DFT results

GW (G0W0 from PBE) gives Al3InP4 (P-43m) (+1% biaxial strain in the (001) plane) a theoretical smallest direct gap of 2.181 eV. GLLB-SC predicts that an isolated sheet of Sb2SSeTe has a theoretical smallest direct gap of 1.850 eV.